{"formula": "silver gold chloride AgAuCl4", "case": "neutral chlorine monovacancy (1-fold site) in a sheet, calculated in a cell of 36 atoms", "xc": "DFT-HSE06", "electron affinity χ [eV]": 5.75}